Simulation summary

As2TeSeBr2 [Pm, monoclinic], Pm chemical order, 62% hetero-pairs by r2SCAN+D3(BJ) (remark: doubtful: it includes the strain energy of another functional's geometry) => total energy with respect to the Pm configuration with 46% unlike-atom pairs 128.9 meV atom⁻¹
ZnAl2SnN4 [P1, triclinic] by r2SCAN+D3(BJ) => total energy with respect to the Pm configuration with 46% unlike-atom pairs -5.742 meV atom⁻¹